Calculated properties

1. SrGa12O19 magnetoplumbite (10-10): r²SCAN specific surface energy 1.73 J m-2
2. intermetallic ThNiCu2 (02-21) (space group R-3m), NSP calculation: r²SCAN specific surface energy 1.43 J m-2
3. sodium zirconium nitride NaZr2N3 (space group C2/m), (10-1) slab: r²SCAN specific surface energy 1.08 J m-2
4. sudburyite (PdSb), (10-10) slab: r²SCAN specific surface energy 0.74 J m-2
5. PbSn3Nb4O12F4 (100) (space group P2/c): r²SCAN+rVV10 specific surface energy 0.34 J m-2
6. TlPbRu2O7 (space group Imma), (011) surface: r²SCAN specific surface energy 0.93 J m-2
7. phenacite-type Zn2GeO4 (21-31): r²SCAN specific surface energy 1.01 J m-2
8. intermetallic Cu24Al7Sn (111) (space group Fm-3m): GGA-PBEsol specific surface energy 1.70 J m-2
9. calcium nickel oxide CaNi4O8 (space group R-3m), (01-12) slab: r²SCAN+U specific surface energy 0.94 J m-2
10. gallium arsenide Ga37As34 (space group P3m1), (10-12) slab: r²SCAN+rVV10 specific surface energy 0.88 J m-2
11. cobalt cadmium nitride Co3CdN (space group Pm-3m), (100) slab: r²SCAN specific surface energy 1.54 J m-2
12. platinum zinc aluminum silicide Pt4ZnAl4Si3 (space group R3m), (0001) slab: r²SCAN specific surface energy 0.96 J m-2
13. TaMnSb (space group F-43m), (331) surface: r²SCAN specific surface energy 1.74 J m-2
14. Sr12RuGe3H6O4 (100) (space group Im-3): r²SCAN specific surface energy 0.96 J m-2
15. Cr2V4N7 (space group P-6m2), (10-10) surface: r²SCAN specific surface energy 2.71 J m-2
16. intermetallic Ni2TlPb2Bi4 (011) (space group Pmn21), NSP calculation: r²SCAN specific surface energy 0.16 J m-2